Simulation summary

Sr2PbGe3Sb3As (space group Cm) was studied in LAK (remark: doubtful: it includes the strain energy of another functional's geometry), where its mixing energy relative to Sr$_2$Ge$_4$Sb$_3$As and Sr$_2$Pb$_4$Sb$_3$As in the Cm structure equals 22.86 meV/atom.